Simulation summary

crystal	space group	case	functional	remark	overall reaction energy per atom removed [eV]
SnF4(001)	-	reaction Sn* + 4 F* + CH3CN(g) → Sn vacancy + SnF4(CH3CN)(g) at a top Sn atom (originally bonded to 6 F), A = 1.65 nm² per surface cell	ωB97M-V//r²SCAN+rVV10	not checked against measurements	3.50
SrF2(111)	-	reaction Sr* + 2 F* + CF3COOH(g) → Sr vacancy + SrF(CF3COO)(g) + HF(g) at a top Sr atom (originally bonded to 7 F), A = 1.29 nm² per surface cell	RPBE//r²SCAN+rVV10	r2SCAN+rVV10 missed its lab check on which materials etch	4.60
α-AlF3(01-12) at its sixfold-coordinated site	-	reaction Al* + 3 F* + 3 HCl(g) → Al vacancy + AlCl3(g) + 3 HF(g) at a top Al atom (originally bonded to 6 F), A = 1.92 nm² per surface cell	rev-vdW-DF2//r²SCAN+rVV10	r2SCAN+rVV10 missed its lab check on which materials etch	5.53
solid NiF2	P42/mnm	etch reaction NiF2(s) + 2 PMe3(g) → NiF2(PMe3)2(g)	HSE06-D3(BJ)//r²SCAN+rVV10	only r2SCAN+rVV10 has a lab check's verdict	0.55